Calculated properties

Compound & Symmetry & Case & Functional & Remark & Distance from C to P (the nearest P) [Å] & Stretching force constant between C and P (the nearest P) [eV/Å²] & Distance from C to In (the nearest In) [Å] & Stretching force constant between C and In (the nearest In) [eV/Å²] & Distance from C to In (the 2nd to 4th nearest In) [Å] & Stretching force constant between C and In (the 2nd to 4th nearest In) [eV/Å²] \\
\hline
zinc-blende InP & F-43m & interstitial C, charge +2 & HSE06 & from a small supercell, whose images affect the defect strongly & 1.59 & 47.5 & 2.25 & 8.0 & 3.18 & -0.2 \\